First-principles data

Within r2SCAN meta-GGA, hexagonal ZnO in P63mc (WZ structure, constant hydrostatic P = 4 GPa, tension ∥ [0001], other σ_ij relaxed, σ and ε referenced to the hydrostatic state at P) is found to have a ΔV/V_0 at 15% tensile strain of 5.0 %, a ΔV/V_0 at 17.5% tensile strain of 6.6 %, a ΔV/V_0 at 18.8% tensile strain of 7.9 %, a ΔV/V_0 at 20% tensile strain of 9.2 %, a ΔV/V_0 at 21.2% tensile strain of 11.2 % and a ΔV/V_0 at 22.5% tensile strain of 23.6 %.
A defect pair of Ga-site Zn and a F interstitial in hexagonal GaN (charge -1, spin 1/2, about Cs symmetry, nucleus: Zn with 3 N at 1.95 to 2.02 Å and 1 F at 1.96 Å, part of the defect, 2.91 Å from the atom with the most spin) was studied in DD-PBE0 on HSE06 geometries, where its ⁶⁷Zn quadrupolar coupling constant C_Q equals 50.6 MHz and its net unpaired spin inside the atomic Voronoi polyhedron equals 0.003 electrons.
Within r2SCAN meta-GGA, Si on Ga's site with added H near the interface of Al2O3 on cation-terminated In0.5Ga0.5As(001) (depth 3.7 Å in In0.5Ga0.5As from interface 1, upper cation-terminated In0.5Ga0.5As(001)/Al2O3 interface) (remark: one site in one model; the passivant doesn't stay bonded at the defect; includes a wider rearrangement of the stack; not checked against measurements) is found to have an energy gain upon attaching an isolated hydrogen atom with the electron chemical potential at the VBM of In0.5Ga0.5As of 1.73 eV, a H binding energy E_b (free-atom reference, positive if bound, E_F at In0.5Ga0.5As midgap) of 1.63 eV and an E_b vs. free H atom (E_F = E_c of In0.5Ga0.5As, > 0 if bound) of 1.54 eV.
Within HSE06 (relaxed in HSE06), F occupying the oxygen site in amorphous 1:3:2 In-Ga-Zn oxide (remark: a learned potential made the glass; not checked against measurements; a lower hop is often missed; one hop doesn't show how mobile it is; the sites that gave a value needn't be typical) is found to have a site-to-site standard deviation of the lowest single-hop migration barrier of F in charge state +1 of 0.45 eV.
Within HSE06-D3(BJ)//r2SCAN+rVV10, the reaction AsH2C(CH3)3(g) → AsHC(CH3)3* + H* (dissociative adsorption; AsHC(CH3)3 goes to the Ga atom and H to the P atom) at the two atoms of one dimer (bare Ga and bare P) on clean GaP(001)-(2×4) mixed-dimer reconstruction (slab area 2.36 nm² per cell) (remark: not checked against measurements) is found to have a reactant adsorption energy (negative if bound) of -1.03 eV and a reaction energy relative to the separated reactants of -1.28 eV.
An O atom (bonded to 2 In and 1 Ga; 3.67 Å from the defect) at interstitial H (charge -1; as a hydroxyl; nearest metals Ga at 2.5 Å, Ga at 2.7 Å, In at 2.7 Å, In at 2.7 Å and Zn at 2.8 Å) in amorphous In-Ga-Zn oxide (In:Ga:Zn = 1:4:1) was studied in LAK on r2SCAN geometries (remark: such values missed their lab check; a learned potential made the glass; metals trap two of the electrons, and in HSE06 such forms are almost never as stable as charge +1; includes a lasting rearrangement of the glass), where its nuclear quadrupole coupling constant C_Q of ¹⁷O equals 3.78 MHz.
SiCl adsorbed on Ni-terminated δ-Ni2Si(100) (axes b < a < c) precovered with 9.6 SiCl per nm² (cell cross-section 1.05 nm^2) was studied in rev-vdW-DF2 (remark: this method missed its lab check on clean surfaces; the surface itself rearranges; the layer rearranges into a higher form than its reference, and a lower one may exist; an adsorbed state may be short-lived), where its E_f [SiH4(g)/HCl(g)/H2(g) reference] equals 1.17 eV and its adsorption energy difference from the bare surface (positive if weaker) equals 2.92 eV.
Within ωB97M-V/SMD//B3LYP-D4, the intermediate for aqueous cleavage of the Sn-O bond in the Sn(OH)F2-OSn(OH)3 cluster model of SnO2 by HF in the presence of H3O⁺ (3 further explicit waters, etchant at 1 mol/L, its parts already together, a path on which the metal first binds the new group; at this point: with the bond whole and a new group other than water on the metal) is found to have a Sn-O Wiberg bond order (bond to the leaving group) of 0.40, an IAO partial charge of the central Sn of 2.10 e and an IAO partial charge of the leaving oxygen atom of -0.84 e.
Within binary-encounter-Bethe (BEB) theory on G0W0 levels//ωB97X-D3(BJ), gaseous CrS3 (name: chromium trisulfide) (remark: not checked against measurements; spin-contaminated) is found to have a maximum total electron-impact ionization cross section of 14.9 Å² and an electron energy at the peak of the ionisation cross section of 66 eV.
Within r2SCAN with HSE06 band edges, Y-site Re in monoclinic YAl3N4 in Cm (chemically ordered alloy) (remark: spin-orbit coupling matters here, and is left out; less sure for a partly filled d or f shell; a charge may not be stable; the host's gap may be too narrow) is found to have a (2−/0) charge transition level above the VBM of 3.51 eV and a (2−/0) charge transition level below the CBM of 0.20 eV.
Within r2SCAN meta-GGA, Rh solute at the Cu(111)∥bcc-Ta(110) CSL interface (solute on the most open Cu site, 0.78 nm² per solute atom, 14:10 surface-cell match, 10.2° rotation, Ta strain 3.1% and -2.7%) (remark: not checked against measurements; an idealized interface, with no sites tried inside the Ta) is found to have a segregation energy relative to a substitutional site in bulk Cu (negative = favorable segregation) of -0.86 eV.
Si–F bond cleavage in Si(OH)3-F by H2O in aqueous solution (2 additional explicit water molecules, pure water, associative mechanism) was studied in ωB97M-V/SMD//B3LYP-D4 (remark: this method missed its lab check), where its electronic energy of the product complex relative to the isolated reactants equals -20.7 kJ/mol.
oxygen vacancy near the a-HfO2/a-In2O3 interface (mixed Hf/In coordination (1 Hf, 2 In), 0.6 Å inside a-In2O3 from interface 1) was studied in TASK (remark: one site in one model; a metastable level in HSE06; the glass itself may hold the carrier; the same calculation in HSE06 missed its lab check), where its (+1/0) charge transition level above the VBM of amorphous In2O3 equals 1.25 eV.
Within r2SCAN+rVV10+SOC, Zn_Se point defect in suspended monolayer 2H-WSe2 (remark: such values missed their lab check) is found to have a (2−/−) charge transition level above the VBM of 2.01 eV, a (2−/−) charge transition level below the CBM of -0.60 eV and a defect level ε(-1/-2) with respect to the vacuum level of -3.08 eV.
A C atom (in C4H12NSi; bonded to 3 H and Si, and to Ta of the surface) of reacted SiMe3(NMe2) (split into C4H12NSi (on Ta), CH2 (on Ta) and H (on Ta)) on bare θ-TaN(0001), ending in Ta (coverage 1.12 per nm²) was studied in PBEsol ΔSCF on r2SCAN+rVV10 geometries (remark: its lab check passed, but had no case like this; the surface is metastable, as it has a lower form; other products may be lower), where its C 1s BE (vs. E_F, one-point calibration to experiment) equals 283.95 eV.
The band of the Al-O stretch of OH bonded to two Al (3 modes per cell) at the reacting site after the step O-H* + HfI4 → O-HfI3* + HI on hydroxylated α-Al2O3(0001) (15.3 bridging OH/nm²) (supercell cross-section 1.4 nm²) was studied in r2SCAN+rVV10 (remark: such values missed their lab check in r2SCAN+rVV10; the product may have lower forms; less sure, as it couples to atoms that were held), where its harmonic wavenumber of the lowest mode in the band equals 677 cm-1 and its maximum harmonic wavenumber among the band's modes equals 698 cm-1.
The band of the bend of OH bonded to Hf and Ru (the higher in wavenumber of 2 such; one mode per cell) at the reacting site after the step O-H* + Ru(EtCp)(dmpd) → O-Ru(EtCp)* + Hdmpd (dmpd = 2,4-dimethylpentadienyl) on hydroxylated (-111) surface of monoclinic HfO2 with 2.3 terminal OH/nm² and 2.3 bridging OH/nm² (supercell cross-section 1.3 nm²) was studied in r2SCAN+rVV10 (remark: the product may have lower forms), where its relative weight of the specified vibration in the band equals 77 %.
P on Si's site next to a vacancy of Si in 4H-SiC in P63mc (on the hexagonal site of Si and the quasi-cubic site of Si, net spin 2 μB at charge +1 and 3 μB at charge 0, in a metastable form at charge +1) was studied in HISS (remark: the same atoms are lower as another defect; may be a broken-symmetry spin state; the spin is unsure), where its total mass-weighted distortion ΔQ (+1/0) equals 0.88 amu^½ Å and its largest atomic displacement between the +1 and 0 charge states equals 0.13 Å.
Within r2SCAN+rVV10, the reaction TaCl5 → TaCl4* + Cl* (dissociative adsorption) on Si(100) p(2×2) with buckled dimers and no adsorbates (slab area 1.18 nm² per cell) is found to have a ZPE contribution to the adsorption energy of the intact reactant of 0.01 eV and a zero-point energy correction to ΔE_rxn (separated reactants → product) of 0.03 eV.
a 2-atom Sb cluster on Rh(111) (unreacted with the surface) was studied in RPBE (remark: the same calculation in r2SCAN+rVV10 missed its lab check), where its heaped or upright minus flat-lying energy difference equals 3.25 eV.
A defect pair of Ga-site Fe and Ga-site Sn in monoclinic Ga2O3 (charge state +1, total spin 5/2, Ga sites with CN = 6 (avg. Ga–O 2.00 Å) and CN = 6 (avg. 2.00 Å), point group ≈ C1) was studied in PBEsol on HSE06 geometries, where its spin population summed over all Fe atoms equals 4.05 electrons, its spin population summed over all Ga atoms equals 0.06 electrons, its spin population summed over all O atoms equals 0.89 electrons and its spin population summed over all Sn atoms equals 0.00 electrons.
The band of the bend of OH bonded to Hf and Si (one mode per cell) at the reacting site before the step O-HfCl3* + H → O-HfCl2* + HCl (earlier: HfCl4 binds at O-H and loses Cl as HCl) on α-cristobalite SiO2(101) with a single-silanol density of 4.9 nm⁻² (supercell cross-section 1.6 nm²) was studied in rev-vdW-DF2 (remark: such values missed their lab check in r2SCAN+rVV10), where its wave number (harmonic) equals 1123 cm-1.
Within transition-state theory on r2SCAN+rVV10, the reaction La-O + H2 → La-H + H-O of one molecule with one La-O bond in La2Si2O7 in the amorphous state (at one 2.36 Å bond selected for low transition-state and product energies, attacked La coordinated by 7 O, leaving O by 3 La, La–O–La angles of 109° and 110° to the breaking bond) (remark: not checked against measurements; a learned potential made the glass; the search is unsure in glasses with a metal; includes the molecule's move from another atom, where it may react more easily; the attacked bond doesn't fully break; no tunnelling or back reaction) is found to have a log10 of the first-order rate constant in s⁻¹ at 400 °C for a molecule adjacent to the bond of 11.0 and a log10 of the first-order rate constant in s⁻¹ at 900 °C for a molecule adjacent to the bond of 11.7.
An O atom (bonded to 1 In and 2 Ga; 3.29 Å from the defect) at interstitial H (charge -1; as H on metal; nearest metals Ga at 1.7 Å, In at 2.1 Å, Ga at 2.5 Å, Ga at 3.1 Å and Ga at 3.4 Å) in amorphous indium-gallium oxide (1:2 In:Ga) was studied in r2SCAN meta-GGA (remark: not checked against measurements; a learned potential made the glass; usually not the lowest form at this charge; without the cell's charged background, about 0.2 eV higher per unit of positive charge; with the core hole its sign may differ), where its initial-state contribution to the O 1s binding energy shift from the average over O atoms in the defect-free film equals -0.52 eV and its O 1s binding energy shift in the initial-state approximation, relative to the same atom without the defect equals 0.10 eV.
Within harmonic transition-state theory on RPBE//rev-vdW-DF2, the reaction Cu(Me-amd)* → Cu(CH3NC(CH3)NCH2)* + H* on Al-terminated θ-CuAl2(001) precovered with 15.7 Al per nm² (1.46 nm² cell, Me-amd: N,N'-dimethylacetamidinate) (remark: the surface itself rearranges; an adsorbed state may be short-lived; no saddle was found on the path; may be too fast, as any rise to the separated fragments isn't counted) is found to have a log10(k_f/s⁻¹) at 200 °C of -2.0, a log10(k_f/s⁻¹) at 300 °C of 0.7 and a log10(k_f/s⁻¹) at 400 °C of 2.7.
Sb_6 cluster on uncovered β-Si3N4(0001) (lowest-energy structure lying parallel to the surface) was studied in r2SCAN+rVV10 (remark: the surface is metastable, as it has a lower form; the flat form isn't level), where its shortest Sb-Sb distance in the cluster equals 2.95 Å, its shortest adsorbate–N(surface) distance equals 2.05 Å, its total Bader charge of the cluster equals 2.59 e, its μ_spin(cluster), Hirshfeld equals 0.0 Bohr magnetons and its cluster–support adhesion energy, E_adh (gas-phase cluster fixed in the adsorbed geometry as reference, positive for binding) equals 14.96 eV.
Within r2SCAN+rVV10 + harmonic transition-state theory on rescaled rev-vdW-DF2 geometries and vibrations, H out-diffusion at the stepped Ir(211) surface (15.1 H atoms per nm² adsorbed (11 per cell), weakest-bound atom only, from its most stable site no deeper than 2.15 Å to the most stable adsorption site, remaining H left on the surface, over-the-barrier only) (remark: not checked against measurements; a lower route may have been missed; almost no barrier, so only a formal rate) is found to have a log₁₀[k(200 °C)/s⁻¹] of 12.7, a log₁₀[k(300 °C)/s⁻¹] of 12.8 and a log₁₀[k(400 °C)/s⁻¹] of 12.9.
Within r2SCAN meta-GGA, interstitial N in Au in Fm-3m (under 1 bar of N2, if no compound forms) (remark: this method missed its lab check on heats of solution) is found to have a log10 of the nitrogen solubility (atoms per host atom) at 100 °C of -56.3, a log10 of the nitrogen solubility (atoms per host atom) at 400 °C of -33.0 and a log10 of the nitrogen solubility (atoms per host atom) at 800 °C of -22.2.
Within r2SCAN molecular dynamics, the recoil ejection of H from the surface of initially bare Mo(110), then modified (added H: 21.5 per nm²) (kick along the outward normal to the H atom, which has 2 H-Mo bonds to the surface and is outermost, 0.84 nm² cell at 0 K, one trajectory after a recoil of 2.728 eV) is found to have a ΔPE at 2.45 fs of 0.64 eV, a ΔPE at 5.54 fs of 1.69 eV, a ΔPE at 10.3 fs of 2.31 eV, a ΔPE at 17.54 fs of 2.46 eV and a ΔPE at 25.28 fs of 2.50 eV.
Within r2SCAN+rVV10 with HSE06 band edges, Ge-site Ir in cristobalite-like GeSe2 in I-42d is found to have a zero-phonon line for hole capture in charge state -1 of 1.23 eV, an E_rel (h⁺ capture at q = -1) of 0.81 eV and a classical activation barrier to radiationless hole capture at a centre of charge -1 of 0.06 eV.
Within B2GP-PLYP-D3(BJ)//ωB97X-D3(BJ), the gas-phase ion-pair formation e⁻ + La(NEtMe)2(OH) → La(NEtMe)2⁺ (rearranged) + OH⁻ + e⁻ (remark: not checked against measurements) is found to have a thermochemical onset at 0 K of 7.89 eV.
Within r2SCAN meta-GGA, an In atom (bonded to 6 O; 2.69 Å from the defect) at interstitial H (charge -1; as a hydroxyl; nearest metals Ga at 2.3 Å, In at 2.7 Å, In at 2.8 Å, In at 3.1 Å and Ga at 3.2 Å) in amorphous In-Ga-Zn oxide (In:Ga:Zn = 2:3:1) (remark: not checked against measurements; a learned potential made the glass; it may ionize in a larger cell; metals trap two of the electrons, and in HSE06 such forms are almost never as stable as charge +1; without the cell's charged background, about 0.2 eV higher per unit of positive charge; with the core hole its sign may differ) is found to have an initial-state contribution to the In 1s binding energy shift from the average over In atoms in the defect-free film of 0.01 eV and an In 1s binding energy shift in the initial-state approximation, relative to the same atom without the defect of 0.38 eV.